First-principles data

* nitrided SiO$_{2}$ on Si(110), Si dangling bond (backed by three Si, a centre of the Pb family) near the interface, located in Si, interface 2 at a distance of 1.0 Å: HSE06 (remark: one site in one model; this method failed its lab check) vertical level above valence band of Si (charge 0 to -1) 1.26 eV, relaxation energy after the vertical transition (charge 0 to -1) 0.34 eV, vertical level above valence band of Si (charge -1 to 0) 0.51 eV, relaxation energy after the vertical transition (charge -1 to 0) 0.41 eV, mass-weighted displacement ΔQ between the charge states (0/-1) 2.8 amu^½ Å